DFT results

SiO2 on (110)-oriented Si, Si dangling bond (backed by three Si, a centre of the Pb family) near the interface, 0.9 Å into the Si from interface 1, total charge 0, reaction: Si• + NH3 → Si-NH2 + H
functional: r2SCAN+rVV10
remark: one path at one site in one model; the released atom ends up bonded, not free; an end point may not be fully relaxed; more than one step, with one saddle converged; the path dips below its start; not checked against measurements
barrier for the forward reaction: 0.83 eV

a regular As-As bond near the interface of Al2O3 on As-terminated In0.5Ga0.5As(001), 1.2 Å into the In0.5Ga0.5As from interface 2, the lower As-terminated (001) face of In0.5Ga0.5As against Al2O3, total charge 0, reaction: As-As + H2O → As-OH + H-As
functional: r2SCAN
remark: one path at one site in one model; an end point may not be fully relaxed; a doubtful saddle; no saddle lies above both ends; more than one step, with one saddle converged; the path dips below its start; not checked against measurements
barrier for the forward reaction: 0.58 eV